Simulation summary

Ga on the C site in 3C-silicon carbide (charge +1, 2 unpaired electrons) was studied in r²SCAN + T-matrix (remark: not checked against measurements; the defect's scattering is probably a little low; a charged defect's resonance can depend on the cell's size; leaves out scattering by the defect's spin or reorientation; rough, as its electronic state depends on the k-points), where its first (lowest) phonon-scattering resonance frequency, from phase shifts, whether sharp or broad equals 4.0 THz.
Within PBEsol (partly with r²SCAN force constants) + T-matrix, Ir on the Ga site in zinc blende gallium arsenide (F-43m, #216) (neutral) (remark: not checked against measurements; rough, as its electronic state depends on the k-points; the force constants are rough; sensitive to a small gap between the defect's levels) is found to have a first (lowest) phonon-scattering resonance frequency, from phase shifts, whether sharp or broad of 0.94 THz.
Within PBEsol (partly with r²SCAN force constants) + T-matrix, a W interstitial in carbon (C) (Fd-3m, #227) (neutral) (remark: not checked against measurements; from a small supercell, whose images affect the defect strongly) is found to have a first (lowest) phonon-scattering resonance frequency, from phase shifts, whether sharp or broad of 5.0 THz.
Within PBEsol (partly with r²SCAN force constants) + T-matrix, Br on the N site in wurtzite aluminum nitride (P63mc, #186) (charge +2) (remark: not checked against measurements; the defect's scattering is probably a little low; a charged defect's resonance can depend on the cell's size) is found to have a first (lowest) phonon-scattering resonance frequency, from phase shifts, whether sharp or broad of 4.0 THz.
Mo on the B site in boron nitride (BN) (F-43m, #216) (charge +1, 2 unpaired electrons) was studied in r²SCAN + T-matrix (remark: not checked against measurements; the defect's scattering is probably a little low; a charged defect's resonance can depend on the cell's size; leaves out scattering by the defect's spin or reorientation), where its first (lowest) phonon-scattering resonance frequency, from phase shifts, whether sharp or broad equals 4.7 THz.
Within r²SCAN + T-matrix, an As interstitial in wurtzite gallium nitride (charge +3) (remark: not checked against measurements; the defect's scattering is probably a little low; a charged defect's resonance can depend on the cell's size) is found to have a first (lowest) phonon-scattering resonance frequency, from phase shifts, whether sharp or broad of 1.7 THz.
Within r²SCAN + T-matrix, C on the O site in β-gallium oxide (C2/m, #12) (threefold (two tetrahedral Ga neighbors) O site, neutral, C relaxed off the site) (remark: not checked against measurements) is found to have a first (lowest) phonon-scattering resonance frequency, from phase shifts, whether sharp or broad of 5.8 THz.
Within PBEsol (partly with r²SCAN force constants) + T-matrix, W on B's site in zinc-blende BP (F-43m) (charge -1) (remark: not checked against measurements; from a small supercell, whose images affect the defect strongly) is found to have a first (lowest) phonon-scattering resonance frequency, from phase shifts, whether sharp or broad of 2.9 THz.